We ran DFT-r2SCAN on lisitsynite (KSi2BO6) and found that its elastic modulus c11 is 128 GPa, its elastic modulus c12 is 10.8 GPa, its elastic modulus c13 is 25.7 GPa, its elastic modulus c22 is 146 GPa, its elastic modulus c23 is 26.5 GPa and its elastic modulus c33 is 157 GPa. When monoclinic Ba3HfTa4O15 (Pc) is calculated with DFT-r2SCAN, the elastic modulus c44 is 89.3 GPa, the elastic modulus c55 is 73.1 GPa, the elastic modulus c66 is 77.0 GPa, the elastic modulus c15 is -6.7 GPa, the elastic modulus c25 is 0.7 GPa and the elastic modulus c35 is -0.3 GPa. We ran r2SCAN+rVV10 on triclinic ZnGa2Te3S (P1) and found that its elastic modulus c45 is -0.5 GPa, its elastic modulus c46 is -0.6 GPa and its elastic modulus c56 is 1.1 GPa. We ran DFT-r2SCAN on monoclinic Y2ScMg8 (C2/m) and found that its elastic modulus c44 is 34.6 GPa, its elastic modulus c55 is 11.7 GPa, its elastic modulus c66 is 30.6 GPa, its elastic modulus c15 is -19.7 GPa, its elastic modulus c25 is 5.4 GPa and its elastic modulus c35 is 16.3 GPa. We ran r2SCAN+rVV10 on orthorhombic BiSc4Te3 (Cmmm) and found that its elastic modulus c11 is 114 GPa, its elastic modulus c12 is 19.6 GPa, its elastic modulus c13 is 72.0 GPa, its elastic modulus c22 is 167 GPa, its elastic modulus c23 is 19.1 GPa and its elastic modulus c33 is 113 GPa. When Fe3V2W(PO4)6 (R3) is calculated with r2SCAN+U, the elastic modulus c11 is 243 GPa, the elastic modulus c12 is 117 GPa, the elastic modulus c13 is 97.7 GPa, the elastic modulus c33 is 186 GPa, the elastic modulus c44 is 64.6 GPa and the elastic modulus c14 is 0.9 GPa. When hexagonal Ti5SiSb3 (P63/mcm) is calculated with DFT-r2SCAN, the elastic modulus c11 is 232 GPa, the elastic modulus c12 is 85.8 GPa, the elastic modulus c13 is 63.1 GPa, the elastic modulus c33 is 240 GPa and the elastic modulus c44 is 77.0 GPa. We ran DFT-r2SCAN on Zr3S4 (Cmmm) and found that its elastic modulus c44 is 28.8 GPa, its elastic modulus c55 is 94.3 GPa and its elastic modulus c66 is 34.3 GPa. We ran r2SCAN+rVV10 on monoclinic C14H15BrN2O (P21) and found that its elastic modulus c46 is -1.5 GPa. We ran r2SCAN+rVV10 on triclinic C7H6N6O2 (P-1) and found that its elastic modulus c45 is 2.7 GPa, its elastic modulus c46 is -1.1 GPa and its elastic modulus c56 is -2.1 GPa. We ran DFT-r2SCAN on LiAlO2 (P41212) and found that its elastic modulus c11 is 146 GPa, its elastic modulus c12 is 74.2 GPa, its elastic modulus c13 is 72.3 GPa, its elastic modulus c33 is 181 GPa, its elastic modulus c44 is 64.8 GPa and its elastic modulus c66 is 67.0 GPa. We ran r2SCAN+rVV10 on C3H4N3ORbS3 (P-1) and found that its elastic modulus c45 is -3.9 GPa, its elastic modulus c46 is 0.0 GPa and its elastic modulus c56 is 1.5 GPa.